First-principles data

According to r²SCAN with HSE06 band edges, the SiGe(110)/PdSb2 interface (remark: this method failed its lab check) has a Schottky barrier height for electrons of 0.83 eV and a Schottky barrier height for holes of 0.20 eV.
At the r²SCAN+rVV10 with HSE06 band edges level, GeS on InSe shows a conduction-band offset (GeS minus InSe) of 0.959 eV.
At the r²SCAN+rVV10 with HSE06 band edges level, an orthorhombic Pd3Te2(010)/cubic BaSnO3(110) stack (remark: this method failed a lab check: a barrier's change between two metals on one substrate) shows a Schottky barrier height for electrons of -0.05 eV and a Schottky barrier height for holes of 2.64 eV.
At the r²SCAN+rVV10 level, hexagonal Cd(0001) deposited on cubic Gd2O3(110) shows a minimum interfacial distance of 2.29 Å and an interface dipole Δ of 1.68 eV.
At the r2SCAN level, YPt3 on GaN(000-1) shows an interfacial energy per unit area (γ_int) of 1.18 J/m^2.
According to r²SCAN+rVV10, hexagonal LiPd(10-10) deposited on zinc-blende BeTe(110) has a minimum interfacial distance of 2.29 Å and an interface dipole Δ of -0.09 eV.
At the r²SCAN+rVV10 level, orthorhombic CaAg(010) deposited on WC-type MoP(10-11) shows a work of separation of 2.12 J/m^2, a minimum interfacial distance of 2.71 Å and a CPD of -1.52 eV.
According to r2SCAN, La3V on amorphous ZrO2 (remark: a learned potential made the glass; this method failed a lab check: effective work function on HfO₂) has an effective work function of 3.645 eV.